Calculated properties

CoOI → CoI + O (gas phase)
functional: r2SCAN-D4//ωB97X-D3(BJ)
remark: not checked against measurements
dissociation energy at 0 K: 4.73 eV

wz-AlN with a cation-site Fe concentration of 4.17%, fully relaxed, single Al46Fe2N48 SQS
functional: r2SCAN
longitudinal acoustic velocity along c (open circuit): 10.95 km/s